Calculations on HfGeSi4N8 (R3m) (-2% (10-10) biaxial strain) with r2SCAN yield a mean electron mass of 0.38 electron masses.

With r2SCAN, we obtain for Mn2LaKO6 (P4/mmm) (ferromagnetic configuration) (remark: doubtful: so small a gap may close between the k-points) a calculated band gap of 0.06 eV.